Simulation summary

## NiAs-type ScTe (space group P63/mmc)
MS2 results
density of states within about 0.2 eV of the Fermi level: 0.764 states/eV per atom

## monoclinic Mo5 Nb2 (space group C2/m), ε_biax = -3% in the (001) plane
hybrid DFT (HSE06) results
density of states within about 0.2 eV of the Fermi level: 0.403 states/eV per atom
energy relative to the unstrained cell: 46.61 meV/atom
mean in-plane stress, positive in tension: -16.14 GPa

## tetragonal S2 V1 (space group P4_2/mnm), +2.25% [001]/[110] shear strain
OFR2 results
density of states within about 0.2 eV of the Fermi level: 0.844 states/eV per atom
energy relative to the unstrained cell: 1.906 meV/atom
shear stress: 1.623 GPa

## tetragonal Bi1 Ti1 Zn1 (space group I4/mmm)
DFT (r2SCAN) results
density of states within about 0.2 eV of the Fermi level: 0.569 states/eV per atom

## rhombohedral Mo3 Ti1 (space group R-3m), ε_biax = -1.5% in the (11-20) plane
DFT (PBEsol) results
density of states within about 0.2 eV of the Fermi level: 0.807 states/eV per atom
mean Fermi velocity: 5.281 10⁵ m/s
energy relative to the unstrained cell: 8.287 meV/atom
mean in-plane stress, positive in tension: -5.603 GPa

## hexagonal As1 Pd1 Rh1 (space group P-62m), under uniaxial strain of +2% in the [0001] direction
revTPSS results
density of states within about 0.2 eV of the Fermi level: 0.278 states/eV per atom

## tetragonal Co2 Ga2 Ir1 Ni3 (space group P-4m2)
DFT (r2SCAN) results
density of states within about 0.2 eV of the Fermi level: 0.562 states/eV per atom
spin polarisation near the Fermi level: -45.87 %
largest spin moment on one atom: 1.771 μB

## hexagonal Sn2 Y1 (space group P6/mmm)
DFT (r2SCAN) results
density of states within about 0.2 eV of the Fermi level: 0.696 states/eV per atom
mean Fermi velocity: 6.225 10⁵ m/s

## orthorhombic Mo1 W1 (space group Cmm2), ε_biax = +2% in the (001) plane
WC results
density of states within about 0.2 eV of the Fermi level: 0.575 states/eV per atom
energy relative to the unstrained cell: 18.34 meV/atom
mean in-plane stress, positive in tension: 8.934 GPa

## tetragonal Al4 Co3 Cu1 (space group P4/mmm), under uniaxial strain of +1.2% in the [100] direction
OFR2 results
density of states within about 0.2 eV of the Fermi level: 0.403 states/eV per atom

## HfIrSi5 (space group P4/mmm), on the lattice of HfIrGa5
optB88-vdW results
density of states within about 0.2 eV of the Fermi level: 0.666 states/eV per atom

## rhombohedral Hf2 Mn3 Re1 (space group R-3m)
DFT (LDA) results
density of states within about 0.2 eV of the Fermi level: 0.997 states/eV per atom
spin polarisation near the Fermi level: 27.33 %
largest spin moment on one atom: 0.991 μB

## tetragonal Se1 V2 (space group P4/nmm), under uniaxial strain of +2.4% in the [001] direction
HSEsol results
density of states within about 0.2 eV of the Fermi level: 0.489 states/eV per atom

## FeB-type TiSi (space group Pnma), +3% [010]/[001] shear strain
r2SCAN+D3(BJ)-ATM results
density of states within about 0.2 eV of the Fermi level: 0.276 states/eV per atom
energy relative to the unstrained cell: 4.223 meV/atom
shear stress: 3.086 GPa

## orthorhombic Ca2 In1 (space group Cmcm)
hybrid DFT (HSE06) results
remark: doubtful: the cell's symmetry or starting geometry may have kept it from a lower structure
density of states within about 0.2 eV of the Fermi level: 0.651 states/eV per atom

## CdHg2Te3 (space group P-3m1)
hybrid DFT (HSE06) results
remark: doubtful
density of states within about 0.2 eV of the Fermi level: 0.455 states/eV per atom

## monoclinic Pd1 Pt1 Ti2 (space group Pm), with the lattice vectors of NiPdTi2
DFT (PBEsol) results
density of states within about 0.2 eV of the Fermi level: 0.939 states/eV per atom
mean Fermi velocity: 3.156 10⁵ m/s

## orthorhombic B4 Mn2 W1 (space group Immm), ε_biax = +4.5% in the (010) plane
MS-PBEl results
density of states within about 0.2 eV of the Fermi level: 0.333 states/eV per atom
spin polarisation near the Fermi level: -25.25 %
largest spin moment on one atom: 2.122 μB

## cubic Co4 Mn1 Ti1 (space group F-43m), ε_biax = +3% in the (001) plane
DFT (LDA) results
density of states within about 0.2 eV of the Fermi level: 1.270 states/eV per atom
spin polarisation near the Fermi level: -32.85 %
largest spin moment on one atom: 3.079 μB
magnetocrystalline anisotropy (positive for an easy axis): 0.014 meV/atom
magnetocrystalline anisotropy per volume (positive for an easy axis): 0.193 MJ/m³
orbital moment of the most magnetic element: 0.036 μB

## orthorhombic Pu (space group Fddd)
DFT (LDA) results
density of states within about 0.2 eV of the Fermi level: 2.083 states/eV per atom
mean Fermi velocity: 2.486 10⁵ m/s

## orthorhombic Bi1 Sc5 Te4 (space group Immm)
DFT (PBEsol) results
density of states within about 0.2 eV of the Fermi level: 0.645 states/eV per atom

## ReAu3Cu (space group C2/c)
hybrid DFT (HSE06) results
density of states within about 0.2 eV of the Fermi level: 0.272 states/eV per atom
spin polarisation near the Fermi level: 15.49 %
largest spin moment on one atom: 2.353 μB

## tetragonal Cd1 Se2 Zn1 (space group P4/mmm)
DFT (r2SCAN) results
density of states within about 0.2 eV of the Fermi level: 0.262 states/eV per atom
mean Fermi velocity: 3.474 10⁵ m/s

## orthorhombic Ta2 Zn1 (space group Fmmm), under uniaxial strain of +2% in the [010] direction
WC results
density of states within about 0.2 eV of the Fermi level: 0.797 states/eV per atom
mean Fermi velocity: 4.434 10⁵ m/s

## tetragonal Pd4 Pt2 Ti1 Zr1 (space group P4/mmm)
WC results
density of states within about 0.2 eV of the Fermi level: 0.382 states/eV per atom

## W3Si2 (space group P4/mbm), -2% biaxial strain in the (001) plane
optB86b-vdW results
density of states within about 0.2 eV of the Fermi level: 0.536 states/eV per atom

## Ni2CuSn (space group Fm-3m), +3% shear strain between [110] and [001]
v2-sregTM results
density of states within about 0.2 eV of the Fermi level: 0.537 states/eV per atom
mean Fermi velocity: 6.221 10⁵ m/s

## tetragonal Cr1 Ir6 Ta1 (space group P4/mmm)
hybrid DFT (HSE06) results
density of states within about 0.2 eV of the Fermi level: 0.421 states/eV per atom
spin polarisation near the Fermi level: 38.27 %
largest spin moment on one atom: 2.888 μB

## MnIr2Ge (space group Fm-3m)
TM results
density of states within about 0.2 eV of the Fermi level: 0.363 states/eV per atom
mean Fermi velocity: 4.397 10⁵ m/s
spin polarisation near the Fermi level: 76.27 %
largest spin moment on one atom: 3.654 μB

## tetragonal Au4 Cd3 Mn1 (space group I4/mmm)
WC results
density of states within about 0.2 eV of the Fermi level: 0.276 states/eV per atom
spin polarisation near the Fermi level: -4.86 %
largest spin moment on one atom: 3.979 μB

## tetragonal Fe2 P2 U1 (space group P4/nmm)
PBEsol+SOC results
density of states within about 0.2 eV of the Fermi level: 1.208 states/eV per atom
largest spin moment on one atom: 0.084 μB
largest orbital moment on one atom, in size: 0.102 μB

## TaN (space group P-62m), +2% uniaxial strain along [1-100]
DFT (PBEsol) results
remark: doubtful: the average over energy may be far from the value at the Fermi level itself, and can even change the other way
density of states within about 0.2 eV of the Fermi level: 0.102 states/eV per atom